1. 4H-silicon carbide, interstitial P atom: r2SCAN with HSE06 band edges (remark: a lower state may be missing; a further charge may be stable) most positive thermodynamically stable charge state 3 e, q_min (lowest stable charge state) -1 e
2. monoclinic hafnia in P2_1/c, No. 14, Mg substituting for Hf, charge state 0, C1 symmetry: RPBE at r2SCAN's lattice interatomic distance d_Mg–O from the defect Mg, averaged over 4 adjacent O atoms 2.064 Å, O–O bond length at the defect 1.501 Å
3. a-In–Ga–Zn–O with cation ratio In:Ga:Zn = 1:1:4, O atom (bonded to 1 In, 1 Ga and 1 Zn; 2.95 Å from the defect) at an O vacancy holding one H (charge -1; as H on metal; the missing O was bonded to 1 In and 2 Zn; nearest metals Zn at 1.9 Å, Zn at 1.9 Å, In at 2.5 Å, Zn at 3.0 Å and Ga at 3.1 Å): DFT (r2SCAN) (remark: not checked against measurements; a learned potential made the glass; metals trap two of the electrons, and in HSE06 such forms are almost never as stable as charge +1; includes a lasting rearrangement of the glass; without the cell's charged background, about 0.2 eV higher per unit of positive charge; with the core hole its sign may differ) initial-state chemical shift of the O 1s binding energy from its mean in the defect-free film -0.35 eV, initial-state chemical shift of the O 1s XPS binding energy from the same atom's defect-free value 0.10 eV
4. W(110) (clean surface), reaction [C4H3N]H* + MoCl5 → [C4H3N]MoCl4* + HCl at a full inhibitor layer of pyrrole (bound by pyrrole → C4H4N* + ½ H2; 4.7 per nm²), simulation cell cross-section 1.48 nm²: r2SCAN+rVV10 (remark: not checked against measurements; from a constrained structure, not a true saddle; the adsorbed precursor is ionized, so this holds only at about one per cell) E_TS − E_IS, with the adsorbed state as initial state (IS) 1.34 eV